DFT results

Compound; Space group; System; Functional; Remark; Result
Hf3GeO8; No. 215; -; GGA-PBEsol; -; "minimum optical phonon frequency ω_min at the Γ point (imaginary modes negative) 109.6 cm-1; directionally averaged lattice thermal conductivity κL at room temperature 7.032 W/(m·K); direction-averaged lattice contribution to the thermal conductivity at room temperature with every element isotopically pure 7.053 W/(m·K)"
SrPdAg4; P-6m2; -; GGA-PBEsol; -; "density of electronic states g(E) within roughly 0.2 eV on either side of the Fermi level 0.280 states/eV per atom; arithmetic mean of the Voigt and Reuss shear moduli 37.34 GPa; E_VRH 98.15 GPa; elastic stiffness c11 130.3 GPa; elastic stiffness c12 59.66 GPa; elastic stiffness c13 62.42 GPa"
Si3Se4; Pbam; +1.6% uniaxial strain along [010]; GGA-PBEsol; doubtful: it relaxed to a cell whose proportions differ from the given one's by over 8%; average volume per atom 21 Å3/atom
RbAg3Te2; No. 164; ε_biax = +1.6% in the (0001) plane; r²SCAN; -; "E_strained − E_unstrained 1.281 meV per atom; ⟨σ∥⟩ (tension positive) 0.338 GPa"
Ba4Au2AsP; No. 10; -; GGA-PBEsol; doubtful; harmonic average of the effective mass of holes over crystal directions 0.775 m_0
Ag2LiAsTe4; I-4; -; PET-OMAD-S (machine-learned potential); -; average volume per atom 30 Å3/atom
BaAu2ZnGa; No. 119; -; r²SCAN+D3(BJ); -; density of electronic states g(E) within roughly 0.2 eV on either side of the Fermi level 0.463 states/eV per atom
AuIn5; No. 123; -; HSE; -; enthalpy of formation 0.0 eV/atom
MgZrCo; Cmcm; -; r²SCAN+rVV10; -; average volume per atom 18 Å3/atom
NaAgAl2S4; I-4; +2% biaxial strain in the (001) plane; GGA-PBEsol; -; average volume per atom 22 Å3/atom
Ga5P4Sb; No. 44; constrained to the In5P4Sb lattice; r²SCAN; -; "avg. NN distance rNN 2.565 Å; Ga-site bond length averaged over the 4 nearest neighbours 2.614 Å"
Zn3Hg2Te5; R3m; -; HSE; -; average volume per atom 31 Å3/atom
SrAuSb; No. 187; uniaxial strain ∥ [11-20]: +0.8%; r²SCAN; -; "lattice parameter c 13.27 Å; calculated density 7.911 g/cc; avg. NN distance rNN 2.970 Å; min. Au–1NN distance 2.721 Å; longest Au–neighbour distance in the first coordination sphere 2.729 Å; mean transverse normal strain -0.230 %"
HgZnSTe; No. 24; uniaxial strain ∥ [001]: -0.75%; GGA-PBEsol; without LO-TO splitting; highest optical phonon frequency at Γ 294 cm-1
Y2IrNi3; No. 166; -; GGA-PBEsol; -; enthalpy of formation -0.6 eV/atom
ScCuSTe; No. 12; -; SevenNet-l3i5+D3(BJ) (machine-learned potential); -; "arithmetic mean of the Voigt and Reuss shear moduli 24.20 GPa; E_VRH 63.47 GPa; maximum zone-centre phonon frequency ω_max of the modelled cell 291.1 cm-1; Poisson's ratio (Hill) 0.311; isotropic aggregate VP 4.055 km/s; transverse elastic wave velocity in the polycrystal 2.123 km/s"